Simulation summary

At the r²SCAN level, La2Pd3Ga2 [Cmcm] shows a ρλ figure of merit along the worst transport axis of 30.2 ×10⁻¹⁶ Ω m².
At the r²SCAN+rVV10 shifted to the HSE06 gap level, RbSbSeS [P-1] shows a zero-frequency electronic refractive index of 2.42, an electronic part of the relative permittivity (εel) of 5.85, a refractive index at 589 nm of 2.71, an optical birefringence (λ → ∞) of 0.647, a birefringence at 589 nm of 0.954 and a direct optical absorption onset E_onset at 1 μm⁻¹ of 2.36 eV.
According to r²SCAN, AlMg16La2 [R3m] has a shortest Mg–Al bond length of 2.92 angstrom, a dNN(Mg–Mg) of 2.95 angstrom, a shortest La–Al bond length of 3.38 angstrom and a shortest La–Mg bond length of 3.62 angstrom.
According to r²SCAN, ZrHfCTe [P63mc] has a formation enthalpy of -1.00 eV/atom.
According to r²SCAN+rVV10, MgPbRb2Cl6 [Fm-3m] has a position of the highest-frequency peak in the chlorine NQR spectrum of 7.26 MHz.
At the r²SCAN+SOC level, Zn2BeO3 [Imm2] shows a r²SCAN bandgap including SOC of 2.32 eV.
At the r²SCAN+U+rVV10 level, VHgCl3 [P-1] shows a D(EF) of 0.40 per eV per atom.
At the r²SCAN level, GaZn3Pt6 [P21/m] shows a main component Vzz of the EFG tensor at Ga of -4.31 ×10²¹ V/m², a (Vxx − Vyy)/Vzz at the Ga site of 0.76, a Ga quadrupolar coupling constant CQ (absolute value) of 17.8 MHz and a position of the highest-frequency peak in the gallium NQR spectrum of 9.73 MHz.
According to r²SCAN, Zn8Ag3Ca [P3m1] has an intensity reflection coefficient at 450 nm of 70 %, an intensity reflection coefficient at 550 nm of 69 %, an intensity reflection coefficient at 633 nm of 70 % and an intensity reflection coefficient at 650 nm of 70 %.
According to r²SCAN, Pd2ScLaGe2 [P-3m1] has an ε″ (interband, 3 eV) of 11 and an ε″ (interband, 5 eV) of 10.
According to r²SCAN+rVV10, TaRb5S4F2 [Amm2] has a hole effective mass along b of 2.9 m₀ and a mh* along c of 12 m₀.
At the HSE06 level, ZrMgRbSe3 [P21/m] shows a magnitude of the largest Zr magnetic moment within atomic spheres of 0.52 Bohr magnetons.